Calculated properties

clean Mo(110), Br atom (in Br4Ti; bonded to Ti, and to 3 Mo of the surface; one of 2 alike) of reacted TiBr4 (split into Br2Ti (on Mo) and 2 × Br (on Mo)), surface coverage 0.89 nm⁻²; r²SCAN+rVV10 (remark: other products may be lower); bromine–titanium bond length: 3.19 angstrom; shortest Br–Mo bond length to the surface: 2.69 angstrom; distance from Br to the farthest surface Mo atom bonded to it: 2.72 angstrom; Δz above the uppermost heavy atom of the adsorbate-free surface: 2.1 angstrom